Within harmonic transition-state theory on optB88-vdW//rev-vdW-DF2, the surface reaction AlH(CH<sub>3</sub>)<sub>2</sub>F_ads → AlH(CH<sub>3</sub>)F_ads + CH<sub>3</sub>_ads at the Al/Ru-terminated (110) surface of RuAl (remark: the same calculation in rev-vdW-DF2 missed its lab check on barriers) is found to have a log10 of the forward rate coefficient in s⁻¹ at 200 °C of 10.7, a log10 of the forward rate coefficient in s⁻¹ at 300 °C of 11.1, a log10 of the forward rate coefficient in s⁻¹ at 400 °C of 11.3 and a log10 of the reverse rate coefficient in s⁻¹ per surface site at 300 °C, for unit coverages of the reacting species of 3.5.
Within harmonic transition-state theory on optB88-vdW//rev-vdW-DF2, AlH(CH<sub>3</sub>)<sub>2</sub>* → Al(CH<sub>3</sub>)<sub>2</sub>* + H* on Br-precovered, Al-terminated Al<sub>3</sub>Ta(110) (7.2 Br/nm²) (in-plane cell area 1.4 nm²) (remark: the same calculation in rev-vdW-DF2 missed its lab check on clean surfaces' barriers; the surface itself rearranges; the layer rearranges into a lower form than its reference; the layer has a lower arrangement that the search missed; the barrier may be too high, as the path starts above the reactants' lowest state; the saddle has no imaginary mode on a rigid slab; counts from the reactant's rearranged layer; the top may be too high, as its layer is in a higher form than the reactant's; may include a further rebuilding of the surface) is found to have a log10 of the forward rate coefficient in s⁻¹ at 200 °C of -1.2, a log10 of the forward rate coefficient in s⁻¹ at 300 °C of 1.0 and a log10 of the forward rate coefficient in s⁻¹ at 400 °C of 2.6.